Calculated properties

Crystal, Symmetry, System, Functional, Remark, Result
gas-phase dissociation AlMe2(NMe3)⁺ → AlMe(NMe3) + CH3⁺, -, -, ωB97M-V//ωB97X-D3(BJ), not checked against measurements, dissociation energy at 0 K 7.46 eV
non-crystalline Al2O3 carrying 7.2 OH per nm² of surface, -, "C atom (bonded to 2 H and 2 C) of intact adsorbed EtCOOH, coverage 0.90 per nm²", PBEsol ΔSCF on r²SCAN+rVV10 geometries, "one small patch, and a learned potential made the glass; the surface is metastable, as it has a lower form", "core-level C 1s binding energy (from the vacuum level of the adsorbate-free surface, calibrated to one measured line) 291.11 eV"
ZrSi2, "Cmcm, no. 63", "(131) slab, outer planes as cut: Zr/Si/Si/Zr at depths of 0.0/0.1/1.9/2.0 Å, axes: 3.7 × 14.8 × 3.7 Å", RPBE//rev-vdW-DF2, not checked against measurements, surface energy (at mid-range chemical potentials) 2.0 J/m²
gas-phase dissociative electron attachment e⁻ + Sn(O)Me → SnMe + O⁻, -, -, ωB97M-V//ωB97X-D3(BJ), not checked against measurements, thermochemical threshold energy at 0 K 2.14 eV
MoCl4* + H* → MoCl3* + HCl* on Si-terminated tetragonal MoSi2(112), -, -, RPBE//rev-vdW-DF2, "the barrier may be too low, as DFT didn't follow the whole path", activation barrier from the separately adsorbed reactants 1.33 eV
gas-phase reaction S(OMe)2 → S(OMe) + OMe, -, -, a collision-limit estimate on ωB97M-V//PBE0-D3(BJ), not checked against measurements, log10 of an upper bound on the high-pressure rate constant in s⁻¹ (200 °C) -10.1; log10 of an upper bound on the high-pressure rate constant in s⁻¹ (300 °C) -5.1; log10 of an upper bound on the high-pressure rate constant in s⁻¹ (400 °C) -1.5
4H-SiC, P63mc, "Co on C's site, 4H polytype, quasi-cubic (k) C site, charge -1, Co relaxed off the site, like an interstitial beside a vacancy", DFT (r2SCAN), -, displacement of Co from the lattice site 1.59 Å
"substrate-free Hf0.5Zr0.5O2 film with a thickness of 6 cation layers, cut parallel to the (001) plane of the polar Pca21 crystal", -, "polar axis c, Hf and Zr in alternate planes, with 1 × (O replaced by 2 F) on each face per 26 Å² cell, faces named by its polarization as cut", r²SCAN on r²SCAN+rVV10 geometries, not checked against measurements, energy of the crystal that it was cut from relative to the bulk monoclinic (P21/c) phase 55.3 meV per cation